Computed values

compound & case & functional & remark & mean energy of the minority-spin C p level in the conduction band (above the valence band edge) [eV] & bottom of the minority-spin C p level in the conduction band (above the valence band edge) [eV] & top of the minority-spin C p level in the conduction band (above the valence band edge) [eV] & filling of the minority-spin C p level in the conduction band [%] & share on C of the minority-spin C p level in the conduction band [%] \\
\hline
AlN (P63mc) with C on 6.25% of the Al sites (3.0×10²¹ cm⁻³) & periodic array of neutral dopants, at the undoped r2SCAN lattice, site symmetry m, no spin-orbit coupling & r2SCAN & not checked against measurements & 5.25 & 4.91 & 5.46 & 0.0 & 44 \\